C13H10N4S5 (C2)
functional: HLE16
hole effective mass (harmonic mean over directions): 1.577 m_0

ScS2 (C2/m)
functional: r²SCAN
shear modulus (VRH average): 40.42 GPa
VRH Young's modulus: 104.5 GPa
Poisson's ratio ν_H in the Hill approximation: 0.293
polycrystalline longitudinal elastic wave velocity v_l: 6.705 km s⁻¹
transverse acoustic velocity v_T in polycrystalline form: 3.629 km s⁻¹

Nb3Mo7 (C2/m)
functional: r²SCAN
lattice constant a: 13.53 Å
cell length b: 4.510 Å
c: 5.551 Å
calculated density: 9.693 g/cm^3
mean nearest-neighbour distance: 2.749 Å
β (conventional cell): 105.9 °

UIr2Ge2 (I4/mmm)
functional: PBEsol+SOC
remark: not the ground state; doubtful
net magnetic moment μ: 0.30 μ_B/atom

W2Si3C5 (Imm2), -1.5% uniaxial strain along [010]
functional: r²SCAN
cell volume per atom: 11.5 Å³ per atom

Cs2GaH4F (P4/mmm)
functional: r2SCAN+D3(BJ)
cell volume per atom: 20.0 Å³ per atom

Zr2Ti4GeAs2 (Amm2)
functional: LAK
density of states within about 0.2 eV of the Fermi energy: 0.399 states/eV per atom

Ti2CoCuAl4 (R-3m)
functional: r²SCAN
cell volume per atom: 14.0 Å³ per atom